Computed values

A N–N defect pair (N_O–N_O) in o-hafnium(IV) oxide (Pca2_1, no. 29) (lowest-energy configuration for each charge state) was studied in HSE06 (remark: the spin is unsure; the supercell may bias an open shell's anisotropy; not checked against measurements), where its transition level above the valence band top at a hydrostatic volume change of -1.5% (+2/+1) equals 2.233 eV, its transition level above the valence band top at a hydrostatic volume change of +1.5% (+2/+1) equals 2.324 eV, its transition level above the valence band top at -2% biaxial strain in the (001) plane (+2/+1) equals 2.167 eV, its transition level above the valence band top at +2% biaxial strain in the (001) plane (+2/+1) equals 2.359 eV, its transition level above the valence band top at -1% strain under uniaxial stress along [100] (+2/+1) equals 2.228 eV and its transition level above the valence band top at +1% strain under uniaxial stress along [100] (+2/+1) equals 2.321 eV.